Computed values

Cu2Au2Sn (P4/mbm, no. 127) by r2SCAN => quadrupole coupling size (Au) 162 MHz, highest NQR line (Au) 81.9 MHz
La2N (R-3m, no. 166) by r2SCAN+rVV10 => mean Bader charge (La) 0.92 e, mean Bader charge (N) -1.83 e
WMo2Te4Se2 (P3m1, no. 156), hole carriers by r2SCAN+SOC (remark: The undoped crystal's own electrons and holes change the coefficient by 10 μV/K or more up to 10¹⁹ per cm³ at 600 K and up to 10²⁰ at 900 K, and the second set's often at heavier doping and lower temperature too. Those values, of which some even have their sign reversed, hang on the gap, and on giving electrons and holes the same relaxation time. r2SCAN usually makes a gap too narrow. HSE06 gives these bands a gap of 0.71 eV) => highest power factor over relaxation time (300 K) 4.7 ×10¹⁰ W/(m K² s), highest power factor over relaxation time (600 K) 13 ×10¹⁰ W/(m K² s), highest power factor over relaxation time (900 K) 24 ×10¹⁰ W/(m K² s)
CsAgHgTe2 (C2/m, no. 12) by r2SCAN+rVV10 => field gradient Vzz (Hg) 29.9 ×10²¹ V/m², field gradient's asymmetry (Hg) 0.38, quadrupole coupling size (Hg) 280 MHz, highest NQR line (Hg) 143 MHz
Ti5NbCo4 (P4/mmm, no. 123) by r2SCAN+SOC => magnetic anisotropy constant -0.019 MJ/m³, magnetic anisotropy energy -0.0041 meV per magnetic atom
Co2Ni5Pt2 (C2/m, no. 12) by r2SCAN => field gradient Vzz (Pt) -3.14 ×10²¹ V/m², field gradient's asymmetry (Pt) 0.94
Sr6ON2F3 (C2/m, no. 12) by r2SCAN => volume 19 Å³/atom
AuGeSiP3 (Cm, no. 8), gold-197 Mössbauer spectra by r2SCAN => quadrupole splitting (Au) -0.52 mm/s, field gradient Vzz (Au) -4.77 ×10²¹ V/m², field gradient's asymmetry (Au) 0.48
YBi(PO4)2 (I-4m2), V on Y's site, in the growth that favours it most by r2SCAN with HSE06 band edges (remark: further charges may be stable) => formation energy with Fermi level in mid gap 1.40 eV
B6C (R-3m, no. 166), n-type conduction by HSE06+SOC => Seebeck coefficient at 600 K (doping 1e+18 per cm³) -2 μV/K, Seebeck coefficient at 600 K (doping 1e+19 per cm³) -26 μV/K, Seebeck coefficient at 600 K (doping 1e+20 per cm³) -108 μV/K
Sc2Mg3Fe2 (Cmmm) by r2SCAN+SOC => orbital moments (spins along c, Fe) 0.048 μB, orbital moments (spins along a, Sc) -0.006 μB, orbital moments (spins along a, Fe) 0.047 μB
CoPt2 (I4_1/amd, no. 141) by r2SCAN => mean Bader basin volume (Co) 10.0 Å³, mean Bader basin volume (Pt) 16.3 Å³
MnOF2 (P-1, no. 2) by r2SCAN+U+rVV10 shifted to the HSE06 gap => refractive index at 589 nm (at 28° from c) 1.40, refractive index at 589 nm (at 12° from a) 1.42, refractive index at 589 nm (at 29° from b) 1.51
Tb/AlGaAs2(001) metal-semiconductor junction by r2SCAN => interface energy -2.83 J/m²
Sr2GdO4 (Pbam, no. 55) by r2SCAN => spin wave stiffness 108 meV Å², exchange stiffness 2.3 pJ/m
Ca3IrAl3Ge2 (P-62m) by r2SCAN => quadrupole coupling size (Ir) 304 MHz, highest NQR line (Ir) 152 MHz
AgAu4Zn4 (I4/m, no. 87) by r2SCAN => field gradient Vzz (Au) 5.02 ×10²¹ V/m², field gradient's asymmetry (Au) 0.40, quadrupole coupling size (Au) 66.4 MHz, highest NQR line (Au) 34.1 MHz
SrPO3F (strontium monofluorophosphate) (P2_1/c, no. 14), temperature: 600 K by r2SCAN => lattice thermal conductivity (a) 1.3 W/(m K), lattice thermal conductivity (c) 1.3 W/(m K)
WFeRuIr (Pmmm, no. 47) by r2SCAN => field gradient's asymmetry (W) 0.90
Na2BiF6 (P4_2/mnm, no. 136) by r2SCAN shifted to the HSE06 gap => theoretical onset above band gap 0.03 eV, onset of direct absorption at 10 per μm 1.60 eV, direct absorption at 589 nm 0.00 per μm, efficiency of an ideal solar cell 0.5 μm thick by direct absorption 11.4 %
TiCrGeC (P-3m1, no. 164) by r2SCAN+SOC => magnetic anisotropy constant -0.17 MJ/m³, magnetic anisotropy energy -0.053 meV per magnetic atom
Ti6Nb5Pd (Immm, no. 71) by r2SCAN (remark: The state that began with all its spins parallel has lost its moments, and lies 1.5 meV per spin above this order in r2SCAN, which is far less than parallel spins do in the model. So its spins don't follow the model, and none of these values can be relied on) => Neel temperature 98 K, mean field temperature 129 K
Sc2AgAu2 (P4/mbm, no. 127), gold-197 Mössbauer spectra by r2SCAN => quadrupole splitting (Au) 2.26 mm/s, field gradient Vzz (Au) 20.5 ×10²¹ V/m², field gradient's asymmetry (Au) 0.49
RbPbPS4 (P2_12_12_1, no. 19), temperature: 300 K by r2SCAN+rVV10 => frequency below which heat is carried (50%) 23 cm-1, frequency below which heat is carried (90%) 150 cm-1